Compound  Symmetry  Theory  Remark  Mixing energy relative to Y3GaAlN5 and Sc3GaAlN5 in the Cm structure [meV/atom]
AlGaScY2N5  Cm  DFT (PBE)  doubtful: it includes the strain energy of another functional's geometry  22.96